Calculated properties

Task: estimate the ωB97M-V/SMD//B3LYP-D4 result for the fourth transition state in the aqueous cleavage of the Si-O bond of Si(NH2)3-OSiH3 (a cluster model of silicon oxynitride) by H2F3⁻ (3 further explicit waters, etchant at 1 mol/L, associative path; at this point: Si-O breaks and H transfer).
Answer: Wiberg bond index of the Si–O bond to the leaving group 0.15, IAO charge on the central Si atom 1.80 e and IAO charge q(O) of the leaving atom -0.91 e